r2SCAN gives the (0001) surface plane of BaAl(BO3)F2 (space group P-62c) (top layer AlBO3, then F and, on the other side, top layer F, then Ba) a surface energy averaged over both terminations of 0.66 J/m2, an E − E_VBM of occupied surface states of 0.45 eV and a mean tensile surface stress averaged over in-plane directions of 0.9 N/m. r2SCAN gives the (111) surface plane of Heusler YCu2In (space group Fm-3m) (top layer Cu, then In and, on the other side, top layer Y, then Cu) a surface energy averaged over both terminations of 1.33 J/m2 and a mean tensile surface stress averaged over in-plane directions of 3.0 N/m. r2SCAN gives the (0001) surface plane of ordered ScPt2Ga0.5Al0.5 (space group P-3m1) (top layer half a plane of Pt, then Ga and, on the other side, top layer half a plane of Pt, then Sc, Pt and Al) a surface energy averaged over both terminations of 1.58 J/m2 and a mean tensile surface stress averaged over in-plane directions of 1.2 N/m. r2SCAN+U predicts that the (100) surface plane of Ti2VO5 (space group C2/c) (top layer VO, then O and, on the other side, top layer O, then Ti) has a surface energy averaged over both terminations of 1.29 J/m2 and a mean tensile surface stress averaged over in-plane directions of 1.0 N/m. r2SCAN predicts that the (101) surface of Ca2Cu2Ga (space group Immm) (ending in Ca over Ga and, on the other side, ending in 2 Cu over Ca) has a surface energy averaged over both terminations of 1.01 J/m2 and a mean tensile surface stress averaged over in-plane directions of 0.7 N/m. r2SCAN+rVV10 predicts that the (11-1) surface plane of ordered AgAlTe1.5S0.5 (space group C2) (top layer AgAlTe, then S and, on the other side, top layer Ag, then Te) has a surface energy averaged over both terminations of 0.46 J/m2 and a mean tensile surface stress averaged over in-plane directions of 0.6 N/m. r2SCAN gives the (01-12) surface plane of Li3In2 (space group R-3m) (top layer Li, then Li and In and, on the other side, top layer Li, then In) a surface energy averaged over both terminations of 0.69 J/m2 and a mean tensile surface stress averaged over in-plane directions of 0.2 N/m. r2SCAN gives the (001) surface of Sr3MnN4 (space group P1) (ending in half a plane of Sr over Sr and Sr and, on the other side, ending in half a plane of Sr over SrN) a surface energy averaged over both terminations of 0.87 J/m2 and a mean tensile surface stress averaged over in-plane directions of 0.6 N/m. r2SCAN predicts that the (101) surface of DyB2C2 (space group P4/mbm) (ending in Dy over BC and, on the other side, ending in BC over BC) has a surface energy averaged over both terminations of 1.95 J/m2 and a mean tensile surface stress averaged over in-plane directions of 1.5 N/m. r2SCAN predicts that the (0001) surface plane of LaRh3Si2 (space group P6/mmm) (top layer 3 Rh, then LaSi2 and, on the other side, top layer LaSi2, then 3 Rh) has a surface energy averaged over both terminations of 2.04 J/m2 and a mean tensile surface stress averaged over in-plane directions of 1.3 N/m. r2SCAN predicts that the (011) surface plane of Co4Ni3 (space group Immm) (top layer Ni, then Ni and Co and, on the other side, top layer Ni, then Co) has a surface energy averaged over both terminations of 2.69 J/m2 and a mean tensile surface stress averaged over in-plane directions of 0.8 N/m. r2SCAN+rVV10 gives the (001) surface plane of Ba5Sb2OSe (space group P4/mmm) (top layer BaSe, then Ba and, on the other side, top layer Ba, then Sb) a surface energy averaged over both terminations of 0.44 J/m2 and a mean tensile surface stress averaged over in-plane directions of 0.9 N/m. r2SCAN gives the (111) surface plane of G-phase Hf6Co16Si7 (top layer 3 Si, then Co and, on the other side, top layer Co, then 3 Co) a surface energy averaged over both terminations of 2.55 J/m2 and a mean tensile surface stress averaged over in-plane directions of 1.6 N/m. r2SCAN+rVV10 gives the (101) surface plane of ordered CdSn0.5Ge0.5As2 (space group I-4) (top layer As, then Sn and, on the other side, top layer Cd, then As and Cd) a surface energy averaged over both terminations of 0.86 J/m2 and a mean tensile surface stress averaged over in-plane directions of 0.1 N/m. r2SCAN gives the (001) surface plane of ScVPt2Sn2 (space group Pmn21) (top layer half a plane of Pt, then ScVSn2 and, on the other side, top layer half a plane of Pt, then Pt) a surface energy averaged over both terminations of 1.63 J/m2 and a mean tensile surface stress averaged over in-plane directions of 1.0 N/m. r2SCAN gives the (001) surface plane of YAl3N4 (space group Cm) (top layer N, then Al) a surface energy averaged over both terminations of 1.75 J/m2 and a mean tensile surface stress averaged over in-plane directions of 1.7 N/m. r2SCAN predicts that the (101) surface plane of RuIrO4 (space group I41md) (top layer O, then RuO2, O and Ir and, on the other side, top layer Ru, then O and IrO2) has a surface energy averaged over both terminations of 2.37 J/m2 and a mean tensile surface stress averaged over in-plane directions of -0.4 N/m. r2SCAN predicts that the (101) surface plane of ScZrTi2As2 (space group I4mm) (top layer Ti, then Zr and, on the other side, top layer Sc, then As) has a surface energy averaged over both terminations of 1.91 J/m2 and a mean tensile surface stress averaged over in-plane directions of 1.6 N/m. r2SCAN gives the (11-21) surface of Y3AgAu2In3 (space group P-62m) (ending in 2 Au over 2 Y and, on the other side, ending in AgIn over Y) a surface energy averaged over both terminations of 1.07 J/m2 and a mean tensile surface stress averaged over in-plane directions of 1.2 N/m. r2SCAN predicts that the (101) surface plane of Ba2NiO4 (space group I4/mmm) (top layer NiO, then O and, on the other side, top layer O, then Ba) has a surface energy averaged over both terminations of 0.93 J/m2 and a mean tensile surface stress averaged over in-plane directions of -1.0 N/m. r2SCAN gives the (001) surface plane of Y3RhSi3 (space group C2/m) (top layer Y, then Si and, on the other side, top layer YSi, then YSi) a surface energy averaged over both terminations of 1.29 J/m2 and a mean tensile surface stress averaged over in-plane directions of 1.7 N/m. r2SCAN gives the (001) surface plane of Pd5Se (space group C2/m) (top layer Se, then Pd and, on the other side, top layer Pd, then Pd and Pd) a surface energy averaged over both terminations of 1.15 J/m2 and a mean tensile surface stress averaged over in-plane directions of 1.7 N/m. r2SCAN gives the (001) surface plane of SmPt2Si2 (space group P4/nmm) (top layer half a plane of Sm, then Pt and, on the other side, top layer half a plane of Sm, then Si) a surface energy averaged over both terminations of 1.83 J/m2 and a mean tensile surface stress averaged over in-plane directions of 0.5 N/m. r2SCAN gives the (001) surface plane of Y5Ni2Bi (space group I4/mcm) (top layer Bi, then 2 Y and, on the other side, top layer 2 Y, then YNi2) a surface energy averaged over both terminations of 0.82 J/m2 and a mean tensile surface stress averaged over in-plane directions of 0.4 N/m.